optB88-vdW//r2SCAN+rVV10 run on clean (110) surface of molybdenum, reaction MoCl5 → MoCl4* + Cl* at a full inhibitor layer of pivalic acid (bound by tBuCOOH → C5H9O* + O* + ½ H2; 2.6 per nm²), lateral cell area: 1.54 nm² (remark: not checked against measurements; the inhibitors move aside, over an unknown barrier; the top may be a constrained point on the way into the layer) finished: ETS relative to the separated reactants = -0.82 eV
RPBE//r2SCAN+rVV10 run on (2×2)-O/Ru(0001) with 1/4 ML of O at hcp sites, reaction RuO4 → RuO3* + O*, lateral cell area: 1.01 nm² (remark: r2SCAN+rVV10 missed its lab check on barriers; its electronic state is in doubt) finished: ETS relative to the separated reactants = -1.00 eV
RPBE//r2SCAN+rVV10 run on TiN(111) surface with 1 ML of NH at the lattice positions of the next N layer, reaction N-H* + MoO2Cl2 → N-MoO2Cl* + HCl, lateral cell area: 0.93 nm² (remark: r2SCAN+rVV10 missed its lab check on barriers) finished: ETS relative to the separated reactants = 1.56 eV
rev-vdW-DF2//r2SCAN+rVV10 run on clean (110) surface of tungsten, reaction Hf(OtBu)4 → C16H35HfO4* + H* (by C-H scission; Hf(OtBu)4 = tetrakis(tert-butoxo)hafnium) at a full inhibitor layer of butylphosphonic acid (bound by BuPO3H2 → PC4H10O3* + ½ H2; 5.4 per nm²), less one molecule per cell,, lateral cell area: 1.48 nm² (remark: not checked against measurements; from a constrained structure, not a true saddle; the reference layer relaxed to a lower form) finished: ETS relative to the separated reactants = 4.43 eV, transition-state energy relative to the adsorbed state = 5.12 eV, ΔE‡ shift of the TS level by the inhibitor (inhibited − uninhibited, best site on each) = 6.66 eV
HSE06-D3(BJ)//r2SCAN+rVV10 with a ωB97M-V cluster correction run on α-cristobalite SiO2(101) with 4.9 single silanols per nm², etch step (*CH2)(*O)2SiF + HF(g) + NH3(g) → (*CH2)(*O)SiF2 + *OH + NH3(g) (HF breaking the Si-O back bond, with NH3 as the proton's relay; CH2 in place of one of the site's O neighbours), 1.63 nm² cell (remark: r2SCAN+rVV10 missed its lab check on barriers) finished: TS energy relative to isolated reactants = -0.35 eV, reverse activation energy from an intermediate = 0.17 eV
rev-vdW-DF2//r2SCAN+rVV10 run on amorphous HfO2 film surface with an areal OH density of 6.7/nm², reaction OH* + Hhfac → hfac* + H2O (Hhfac = hexafluoroacetylacetone (enol)), lateral cell area: 1.19 nm² (remark: r2SCAN+rVV10 missed its lab check on barriers; one patch of a glass that a learned potential made) finished: ETS relative to the separated reactants = -1.15 eV, largest local barrier along the path, from an on-path minimum = 0.11 eV
HSE06-D3(BJ)//r2SCAN+rVV10 run on a-Si3N4 with 4.3 NH2/nm² and 4.3 NH/nm², reaction N-H* + MoO2Cl2 → N-MoO2Cl* + HCl at a full inhibitor layer of HCOOH (bound by HCOOH + NH2* → CHO2* + NH3; 4.3 per nm²), lateral cell area: 1.16 nm² (remark: not checked against measurements; an unconfirmed saddle; its edge-sharing tetrahedra may be unusually reactive; one patch of a glass that a learned potential made; the slab has a lower form) finished: ETS relative to the separated reactants = 0.07 eV, transition-state energy relative to the adsorbed state = 1.16 eV
HSE06-D3(BJ)//r2SCAN+rVV10 run on amorphous Al2O3 film surface with an areal OH density of 7.2/nm², reaction O-H* + MoF6 → O-MoF5* + HF at a full inhibitor layer of bis(dimethylamino)dimethylsilane (bound by SiMe2(NMe2)2 + H* → SiC4H12N* + C2H7N; 1.8 per nm²), less one molecule per cell,, lateral cell area: 1.11 nm² (remark: not checked against measurements; one patch of a glass that a learned potential made; the slab has a lower form) finished: ETS relative to the separated reactants = -0.52 eV, transition-state energy relative to the adsorbed state = 0.55 eV, ΔE‡ shift of the TS level by the inhibitor (inhibited − uninhibited, best site on each) = 0.74 eV, reaction energy to the adsorbed products, relative to the separated reactants = -1.91 eV, E(separated products) − E(separated reactants) = -1.27 eV
r2SCAN on r2SCAN+rVV10 geometries run on organosilicate glass (SiCOH) with CH2 as a quarter of its bridges (modelled as Si32C16O48H32), reaction Si-O + H2 → Si-H + H-O of one molecule with one Si-O bond, at one 1.63 Å bond picked for a low transition state, with the attacked Si bonded to 3 O and 1 C, and the leaving O to 2 Si at an angle of 127° to the bond (remark: barely checked against measurements; the glass is a bond-switching model; probably about 0.2 eV too low, to judge by coupled cluster on molecules; the highest of 2 saddles) finished: ETS (vs. free gas + empty glass) = 2.44 eV, activation energy relative to the molecule's lowest-energy state next to the bond = 2.43 eV
PBE0-D3(BJ) on r2SCAN+rVV10 geometries run on amorphous phase of Al2SiO5, reaction Si-O + NH3 → Si-NH2 + H-O of one molecule with one Si-O bond, mean of representative bonds, n = 3 (remark: barely checked against measurements; a learned potential made the glass; probably about 0.2 eV too low, to judge by coupled cluster on molecules; the search is unsure in glasses with a metal; at some sites the attacked bond doesn't fully break; at some sites a higher saddle may lie on the way) finished: ETS (vs. free gas + empty glass) = 2.11 eV